{"compound": "Sr2Cu3Ga4Ge", "space_group": "P-4m2", "method": "r²SCAN", "minimum Cu–Ga interatomic distance [Å]": 2.49, "minimum Ga–Ge interatomic distance [Å]": 2.59, "minimum Sr–Ga interatomic distance [Å]": 3.24}
{"compound": "LaY2Al9", "space_group": "R-3m", "method": "r²SCAN", "mean Bader basin volume V_Bader of La [Å^3]": 23.6, "mean Bader basin volume V_Bader of Y [Å^3]": 17.2, "mean Bader basin volume V_Bader of Al [Å^3]": 20.1}
{"compound": "Ba2CuAu3", "space_group": "Fmmm", "method": "r²SCAN", "ρλ along the worst axis [×10⁻¹⁶ Ω m²]": 37.5}
{"compound": "Li2PuSe3", "space_group": "C2/m", "method": "HSE", "computed direct band gap [eV]": 1.30}